{"formula": "RbLi2Ag2Br5", "sg": "C2", "xc": "r2SCAN meta-GGA", "average volume per atom [Å3/atom]": 28.4}